Calculated properties

- wurtzite AlN with In on 25% of the cation sites, with the dopants filling whole columns along c, stress-free, Al36In12N48 cell, single domain: HSE06 (remark: not checked against measurements) elastic stiffness constant C11 347 GPa, elastic stiffness constant C12 134 GPa, elastic stiffness constant C13 105 GPa, elastic stiffness constant C33 346 GPa, elastic stiffness constant C44 99 GPa
- wurtzite AlN with Ga on 66.7% of the cation sites, stress-free, one quasi-random Ga32Al16N48 cell, single domain: LDA (remark: not checked against measurements) elastic stiffness constant C11 375 GPa, elastic stiffness constant C12 140 GPa, elastic stiffness constant C13 103 GPa, elastic stiffness constant C33 405 GPa, elastic stiffness constant C44 100 GPa
- polar o-phase (Pca21) ZrO2 containing uncompensated O vacancies at a site concentration of 1.56%, (001) film at -2% biaxial strain, Zr32O63 cell, single domain, axis 1 the long one and 3 along the polarization as counted from fluorite: r2SCAN+rVV10 (remark: not checked against measurements) elastic stiffness constant C11 440 GPa, elastic stiffness constant C22 385 GPa, elastic stiffness constant C33 388 GPa, elastic stiffness constant C23 141 GPa, elastic stiffness constant C13 136 GPa, elastic stiffness constant C12 197 GPa
- polar orthorhombic (Pca21) HfO2 with Mg on 3.12% of the cation sites and compensating vacancies on 1.56% of the O sites, (111) film at +2% biaxial strain, one quasi-random Hf31MgO63 cell, single domain, axis 1 the long one and 3 along the polarization as counted from fluorite: PBEsol (remark: not checked against measurements) elastic stiffness constant C11 289 GPa, elastic stiffness constant C22 365 GPa, elastic stiffness constant C33 370 GPa, elastic stiffness constant C23 112 GPa, elastic stiffness constant C13 79 GPa, elastic stiffness constant C12 103 GPa
- wurtzite Al0.83Sc0.17N with Y on 8.33% of the cation sites, stress-free, one quasi-random Al36Sc8Y4N48 cell, single domain: LDA (remark: not checked against measurements) elastic stiffness constant C11 306 GPa, elastic stiffness constant C12 155 GPa, elastic stiffness constant C13 132 GPa, elastic stiffness constant C33 234 GPa, elastic stiffness constant C44 96 GPa
- polar Pca2₁ phase of HfO2 with 6.25 cat.% Te, stress-free, one quasi-random Hf30Te2O64 cell, single domain, axis 1 the long one and 3 along the polarization as counted from fluorite: r2SCAN+rVV10 (remark: not checked against measurements) elastic stiffness constant C11 389 GPa, elastic stiffness constant C22 393 GPa, elastic stiffness constant C33 387 GPa, elastic stiffness constant C23 130 GPa, elastic stiffness constant C13 118 GPa, elastic stiffness constant C12 155 GPa
- polar Pca2₁ phase of HfO2 with 6.25 cat.% Ba and compensating vacancies on 3.12% of O sites, stress-free, one quasi-random Hf30Ba2O62 cell, single domain, axis 1 the long one and 3 along the polarization as counted from fluorite: HSE06 (remark: not checked against measurements) elastic stiffness constant C11 328 GPa, elastic stiffness constant C22 341 GPa, elastic stiffness constant C33 356 GPa, elastic stiffness constant C23 107 GPa, elastic stiffness constant C13 91 GPa, elastic stiffness constant C12 114 GPa
- wurtzite AlN with 12.5% Zn and 4.17% W on the cation sublattice, stress-free, one quasi-random Al40Zn6W2N48 cell, single domain: PBEsol (remark: not checked against measurements) elastic stiffness constant C11 338 GPa, elastic stiffness constant C12 133 GPa, elastic stiffness constant C13 108 GPa, elastic stiffness constant C33 298 GPa, elastic stiffness constant C44 94 GPa
- wurtzite Al0.75Sc0.25N with Mg on 2.08% of the cation sites and O on 2.08% of the anion sites, stress-free, one quasi-random Al35Sc12MgN47O cell, single domain: r2SCAN (remark: not checked against measurements) elastic stiffness constant C11 325 GPa, elastic stiffness constant C12 144 GPa, elastic stiffness constant C13 127 GPa, elastic stiffness constant C33 244 GPa, elastic stiffness constant C44 104 GPa
- hexagonal wurtzite ZnO with 4.17% anion-site Se doping, stress-free, Zn48O46Se2 cell, single domain: r2SCAN (remark: not checked against measurements) elastic stiffness constant C11 201 GPa, elastic stiffness constant C12 121 GPa, elastic stiffness constant C13 107 GPa, elastic stiffness constant C33 218 GPa, elastic stiffness constant C44 37 GPa
- ZrO2 in the polar orthorhombic Pca2_1 structure with Ga replacing 3.12% and Sc replacing 3.12% of the cations, charge-balanced by vacancies on 1.56% of the O sites, stress-free, one quasi-random Zr30GaScO63 cell, single domain, axis 1 the long one and 3 along the polarization as counted from fluorite: r2SCAN (remark: not checked against measurements) elastic stiffness constant C11 327 GPa, elastic stiffness constant C22 378 GPa, elastic stiffness constant C33 382 GPa, elastic stiffness constant C23 126 GPa, elastic stiffness constant C13 99 GPa, elastic stiffness constant C12 128 GPa
- wurtzite Al0.67Sc0.33N with B on 4.17% of the cation sites, stress-free, one quasi-random Al30Sc16B2N48 cell, single domain: PBEsol (remark: not checked against measurements) elastic stiffness constant C11 284 GPa, elastic stiffness constant C12 146 GPa, elastic stiffness constant C13 132 GPa, elastic stiffness constant C33 183 GPa, elastic stiffness constant C44 99 GPa
- polar Pca2₁ phase of HfO2 with 6.25 cat.% Ni and compensating vacancies on 3.12% of O sites, stress-free, one quasi-random Hf30Ni2O62 cell, single domain, axis 1 the long one and 3 along the polarization as counted from fluorite: r2SCAN (remark: not checked against measurements) elastic stiffness constant C11 356 GPa, elastic stiffness constant C22 384 GPa, elastic stiffness constant C33 399 GPa, elastic stiffness constant C23 132 GPa, elastic stiffness constant C13 110 GPa, elastic stiffness constant C12 139 GPa
- polar orthorhombic (Pca21) HfO2 with Ba on 6.25% of the cation sites and Mo on 6.25% of the cation sites, stress-free, one quasi-random Hf28Ba2Mo2O64 cell, single domain, axis 1 the long one and 3 along the polarization as counted from fluorite: PBEsol (remark: not checked against measurements) elastic stiffness constant C11 256 GPa, elastic stiffness constant C22 332 GPa, elastic stiffness constant C33 334 GPa, elastic stiffness constant C23 121 GPa, elastic stiffness constant C13 84 GPa, elastic stiffness constant C12 107 GPa
- wurtzite AlN with 12.5% In and 12.5% Gd on the cation sublattice, stress-free, one quasi-random Al36In6Gd6N48 cell, single domain: r2SCAN (remark: not checked against measurements) elastic stiffness constant C11 307 GPa, elastic stiffness constant C12 129 GPa, elastic stiffness constant C13 111 GPa, elastic stiffness constant C33 295 GPa, elastic stiffness constant C44 88 GPa
- polar Pca2₁ phase of ZrO2 with 3.12 cat.% Mg and compensating vacancies on 1.56% of O sites, (111) film at -3% biaxial strain, one quasi-random Zr31MgO63 cell, single domain, axis 1 the long one and 3 along the polarization as counted from fluorite: LDA (remark: not checked against measurements) elastic stiffness constant C11 435 GPa, elastic stiffness constant C22 398 GPa, elastic stiffness constant C33 354 GPa, elastic stiffness constant C23 135 GPa, elastic stiffness constant C13 155 GPa, elastic stiffness constant C12 198 GPa
- wurtzite GaN with Ca on 8.33% of the cation sites and Ge on 8.33% of the cation sites, stress-free, one quasi-random Ga40Ca4Ge4N48 cell, single domain: PBEsol (remark: not checked against measurements) elastic stiffness constant C11 299 GPa, elastic stiffness constant C12 119 GPa, elastic stiffness constant C13 97 GPa, elastic stiffness constant C33 317 GPa, elastic stiffness constant C44 78 GPa
- Al- and Ta-codoped o-HfO2 (Pca2₁), Al at 3.12% and Ta at 3.12% of the cation sublattice, stress-free, one quasi-random Hf30AlTaO64 cell, single domain, axis 1 the long one and 3 along the polarization as counted from fluorite: r2SCAN+rVV10 (remark: not checked against measurements) elastic stiffness constant C11 383 GPa, elastic stiffness constant C22 411 GPa, elastic stiffness constant C33 407 GPa, elastic stiffness constant C23 133 GPa, elastic stiffness constant C13 110 GPa, elastic stiffness constant C12 144 GPa
- polar Pca2₁ Hf0.5Zr0.5O2 with cation-site Gd and anion-site F fractions of 3.12% and 1.56% respectively, stress-free, one quasi-random Zr16Hf15GdO63F cell, single domain, axis 1 the long one and 3 along the polarization as counted from fluorite: HSE06 (remark: not checked against measurements) elastic stiffness constant C11 357 GPa, elastic stiffness constant C22 406 GPa, elastic stiffness constant C33 398 GPa, elastic stiffness constant C23 131 GPa, elastic stiffness constant C13 103 GPa, elastic stiffness constant C12 138 GPa
- w-GaN:Y with Y at 8.33% of cation sites, (0001) film at +2% biaxial strain, one quasi-random Ga44Y4N48 cell, single domain: r2SCAN (remark: not checked against measurements) elastic stiffness constant C11 290 GPa, elastic stiffness constant C12 107 GPa, elastic stiffness constant C13 95 GPa, elastic stiffness constant C33 300 GPa, elastic stiffness constant C44 92 GPa
- Sc- and Ta-codoped o-HfO2 (Pca2₁), Sc at 3.12% and Ta at 3.12% of the cation sublattice, stress-free, one quasi-random Hf30ScTaO64 cell, single domain, axis 1 the long one and 3 along the polarization as counted from fluorite: HSE06 (remark: not checked against measurements) elastic stiffness constant C11 374 GPa, elastic stiffness constant C22 421 GPa, elastic stiffness constant C33 413 GPa, elastic stiffness constant C23 132 GPa, elastic stiffness constant C13 104 GPa, elastic stiffness constant C12 142 GPa
- w-GaN:La with La at 33.3% of cation sites, stress-free, one quasi-random Ga32La16N48 cell, single domain: LDA (remark: not checked against measurements) elastic stiffness constant C11 165 GPa, elastic stiffness constant C12 95 GPa, elastic stiffness constant C13 105 GPa, elastic stiffness constant C33 215 GPa, elastic stiffness constant C44 33 GPa
- polar Pca2₁ phase of ZrO2 with 6.25 cat.% Gd and compensating vacancies on 1.56% of O sites, (111) film at +1% biaxial strain, one quasi-random Zr30Gd2O63 cell, single domain, axis 1 the long one and 3 along the polarization as counted from fluorite: PBEsol (remark: not checked against measurements) elastic stiffness constant C11 319 GPa, elastic stiffness constant C22 359 GPa, elastic stiffness constant C33 363 GPa, elastic stiffness constant C23 124 GPa, elastic stiffness constant C13 102 GPa, elastic stiffness constant C12 129 GPa
- wurtzite AlN with 25% Zn and 25% Ti on the cation sublattice, stress-free, one quasi-random Al24Zn12Ti12N48 cell, single domain: HSE06 (remark: not checked against measurements) elastic stiffness constant C11 313 GPa, elastic stiffness constant C12 139 GPa, elastic stiffness constant C13 124 GPa, elastic stiffness constant C33 267 GPa, elastic stiffness constant C44 89 GPa